First-principles data

crystal	symmetry	system	functional	remark	result
LaNiLi	P-62m	-3.6% uniaxial strain along [0001], other dimensions held	DFT (PBE)	-	density of electronic states g(E) within roughly 0.2 eV on either side of the Fermi level 0.632 states/eV per atom; strain energy 7.218 meV per atom; uniaxial stress σ (positive in tension) -2.973 GPa
trigonal InGa2Sb2Bi	P3m1	-	LAK	doubtful	density of electronic states g(E) within roughly 0.2 eV on either side of the Fermi level 0.013 states/eV per atom
orthorhombic ordered InSbSe1.5Te1.5	Imm2	-1% uniaxial strain along [001]	DFT (r2SCAN)	doubtful	density of electronic states g(E) within roughly 0.2 eV on either side of the Fermi level 0.349 states/eV per atom
tetragonal SrSbP	P4/nmm	-	DFT (PBEsol)	doubtful: the k-mesh, or the interpolation on it, may be too coarse	density of electronic states g(E) within roughly 0.2 eV on either side of the Fermi level 0.093 states/eV per atom
ordered ReS1.5Se0.5	-	2D form, on the lattice of W2S3Se	DFT (r2SCAN)	doubtful: the cells may differ in a second way, such as a distortion that only some of them made, so their differences needn't come from the stated change	density of electronic states g(E) within roughly 0.2 eV on either side of the Fermi level 0.392 states/eV per atom
triclinic AgSnF6	P-1	-	DFT (r2SCAN)	-	density of electronic states g(E) within roughly 0.2 eV on either side of the Fermi level 0.600 states/eV per atom
orthorhombic CoAgB2	Amm2	-	DFT (PBE)	-	density of electronic states g(E) within roughly 0.2 eV on either side of the Fermi level 0.438 states/eV per atom; Fermi velocity averaged over the Fermi surface 2.838 10⁵ m/s
B2 RuGa	Pm-3m	-	DFT (r2SCAN)	-	density of electronic states g(E) within roughly 0.2 eV on either side of the Fermi level 0.855 states/eV per atom; Fermi velocity averaged over the Fermi surface 4.970 10⁵ m/s